{"compound": "Hf₂Si", "space_group": "I4/mcm, no. 140", "system": "0.2 at.% excess Si", "method": "PBEsol + transition-state theory with r2SCAN vibrations", "remark": "the same calculation in r2SCAN missed its lab check on diffusion in compounds; a lower path may exist", "activation energy for net-transport (non-tracer) diffusion of Hf in the basal plane at 300 °C [eV]": 4.97, "base-10 logarithm of the in-plane (basal) diffusion coefficient of Hf for net transport rather than tracer motion, in cm²/s, at 100 °C": -68.5, "base-10 logarithm of the in-plane (basal) diffusion coefficient of Hf for net transport rather than tracer motion, in cm²/s, at 300 °C": -45.1, "base-10 logarithm of the in-plane (basal) diffusion coefficient of Hf for net transport rather than tracer motion, in cm²/s, at 400 °C": -38.6}
{"compound": "HfSi₂", "space_group": "Cmcm, no. 63", "system": "stoichiometric crystal", "method": "RPBE + transition-state theory with r2SCAN vibrations", "remark": "the same calculation in r2SCAN missed its lab check on diffusion in compounds; a lower path may exist", "activation energy for net-transport (not tracer) diffusion of Hf along the b axis at 300 °C [eV]": 5.65, "lg D of Hf parallel to b at 100 °C, mass-transport diffusivity rather than tracer diffusivity, D in cm² s⁻¹": -75.6, "lg D of Hf parallel to b at 300 °C, mass-transport diffusivity rather than tracer diffusivity, D in cm² s⁻¹": -49.0, "lg D of Hf parallel to b at 400 °C, mass-transport diffusivity rather than tracer diffusivity, D in cm² s⁻¹": -41.6}